Crystal & Symmetry & Case & Theory & Remark & Result \\
\hline
U3Si2Ge2 & I4/mmm & - & HISS & - & density of states within about 0.2 eV of the Fermi level 0.603 states/eV per atom \\
Nb4SiC5 & R3m & - & r²SCAN+rVV10 & - & density of states within about 0.2 eV of the Fermi level 0.628 states/eV per atom \\
Cr4N & Pm-3m & - & WC & - & density of states within about 0.2 eV of the Fermi level 1.256 states/eV per atom \\
B19 NbPt & - & +3.6% [010]/[001] shear strain & WC+SOC & - & density of states within about 0.2 eV of the Fermi level 0.881 states/eV per atom; mean Fermi velocity 3.837 10⁵ m/s \\
NbV3 & P4/nmm & on the lattice of HfV3 & HISS+SOC & doubtful: it relaxed to a cell whose proportions differ from the given one's by over 8% & density of states within about 0.2 eV of the Fermi level 1.006 states/eV per atom \\
Ga2Al2N3P & R3m & (0001) biaxial strain, ε_∥ = +1%, ε_⊥ = 0 & PBEsol & - & density of states within about 0.2 eV of the Fermi level 0.104 states/eV per atom; energy relative to the unstrained cell 2.187 meV/atom; mean in-plane stress, positive in tension 2.907 GPa \\
Au3Cu4Si & P4/mmm & under 6 GPa pressure & rSCAN & - & density of states within about 0.2 eV of the Fermi level 0.276 states/eV per atom \\
IrAl8 & I4/mmm & - & GAM & - & density of states within about 0.2 eV of the Fermi level 0.434 states/eV per atom \\
A15 V3Sn & - & under uniaxial strain of -3.6% in the [111] direction & HSE06 & - & density of states within about 0.2 eV of the Fermi level 0.828 states/eV per atom; energy relative to the unstrained cell 3.230 meV/atom; uniaxial stress, positive in tension -2.386 GPa \\
ZnN & F-43m & - & optB88-vdW & - & density of states within about 0.2 eV of the Fermi level 0.801 states/eV per atom; mean Fermi velocity 4.417 10⁵ m/s \\
PtAgF6 & R-3 & under 8 GPa pressure & r2SCAN & - & density of states within about 0.2 eV of the Fermi level 0.936 states/eV per atom \\
Ti3AuIn2 & P4/mmm & - & PBEsol & - & density of states within about 0.2 eV of the Fermi level 0.934 states/eV per atom; shear modulus (Hill average) 60.32 GPa; Young's modulus (Hill average) 155.2 GPa; elastic constant C11 183.2 GPa; elastic constant C12 80.96 GPa; elastic constant C13 98.08 GPa \\
TiMo5Ge2 & P-4m2 & under 12 GPa pressure & BLYP & - & density of states within about 0.2 eV of the Fermi level 0.456 states/eV per atom \\
Zr3W2 & I4/mmm & under uniaxial strain of -0.8% in the [001] direction & OFR2 & - & density of states within about 0.2 eV of the Fermi level 1.478 states/eV per atom; energy relative to the unstrained cell 0.496 meV/atom; uniaxial stress, positive in tension -0.686 GPa \\
PdNi2Sn & P4/mmm & - & PBEsol+SOC & - & density of states within about 0.2 eV of the Fermi level 0.593 states/eV per atom \\
UCo2Ni2In & Imm2 & - & PBEsol & - & density of states within about 0.2 eV of the Fermi level 0.838 states/eV per atom \\
NaReF6 & Fm-3m & - & SCAN+rVV10 & doubtful: the average over energy may be far from the value at the Fermi level itself, and can even change the other way & density of states within about 0.2 eV of the Fermi level 0.932 states/eV per atom \\
In5N4P & R3m & under uniaxial strain of -1% in the [11-20] direction & PBEsol & - & density of states within about 0.2 eV of the Fermi level 0.060 states/eV per atom; energy relative to the unstrained cell 0.719 meV/atom; uniaxial stress, positive in tension -1.276 GPa \\
YbGa2Al2 & I4/mmm & - & r²SCAN-L & - & density of states within about 0.2 eV of the Fermi level 0.277 states/eV per atom \\
Mn3Co2 & C2/c & - & LDA & - & density of states within about 0.2 eV of the Fermi level 1.364 states/eV per atom \\
LuTaN2 & P6_3/mmc & - & PBEsol & - & density of states within about 0.2 eV of the Fermi level 0.024 states/eV per atom; shear modulus (Hill average) 194.0 GPa; Young's modulus (Hill average) 472.2 GPa; elastic constant C11 526.5 GPa; elastic constant C12 153.6 GPa; elastic constant C13 148.9 GPa \\
ScFeBC & P4/nmm & - & PBEsol & - & density of states within about 0.2 eV of the Fermi level 0.400 states/eV per atom; spin polarisation near the Fermi level -22.88 %; largest spin moment on one atom 1.714 μB; magnetocrystalline anisotropy (positive for an easy axis) 0.032 meV/atom; magnetocrystalline anisotropy per volume (positive for an easy axis) 0.487 MJ/m³; orbital moment of the most magnetic element 0.045 μB \\
Cu7Ag & Fm-3m & - & r2SCAN & - & density of states within about 0.2 eV of the Fermi level 0.300 states/eV per atom \\
PtFePdNi & P2/m & - & PBEsol & - & density of states within about 0.2 eV of the Fermi level 0.977 states/eV per atom; mean Fermi velocity 3.064 10⁵ m/s; spin polarisation near the Fermi level -62.26 %; shear modulus (Hill average) 94.35 GPa; Young's modulus (Hill average) 248.2 GPa; largest spin moment on one atom 3.082 μB \\
tin ditelluride & P6_3/mmc & - & rVV10 & doubtful & density of states within about 0.2 eV of the Fermi level 0.501 states/eV per atom; energy relative to the pyrite structure 94.69 meV/atom \\
WFe3Si2 & P4/mmm & under 12 GPa pressure & WC & - & density of states within about 0.2 eV of the Fermi level 0.492 states/eV per atom \\
CaAuBi & P63mc & - & PBEsol & - & density of states within about 0.2 eV of the Fermi level 0.157 states/eV per atom \\
YHf2Al4 & I4/mmm & (001) biaxial strain, ε = -1.6% & r2SCAN & doubtful: the average over energy may be far from the value at the Fermi level itself, and can even change the other way & density of states within about 0.2 eV of the Fermi level 0.692 states/eV per atom \\
Pb3SeTe2 & Cmmm & under 6 GPa pressure & TASK & - & density of states within about 0.2 eV of the Fermi level 0.369 states/eV per atom \\
PdAg2O & Cmcm & - & HSE06 & - & density of states within about 0.2 eV of the Fermi level 0.152 states/eV per atom \\
Sc2CoAs & Amm2 & (010) biaxial strain, ε = -1.2% & PBEsol & - & density of states within about 0.2 eV of the Fermi level 0.765 states/eV per atom; mean Fermi velocity 2.202 10⁵ m/s; energy relative to the unstrained cell 2.898 meV/atom; mean in-plane stress, positive in tension -2.111 GPa \\
MgIn2N & P6_3/mmc & - & PBEsol & doubtful & density of states within about 0.2 eV of the Fermi level 0.230 states/eV per atom \\